Simulation summary

Within AM05, BiFeTiNaO6 [R3] (remark: doubtful: it includes the strain energy of another functional's geometry) is found to have a ΔE_mix vs. R3 NaFe2BiO6 and R3 NaTi2BiO6 of 36.70 meV atom⁻¹.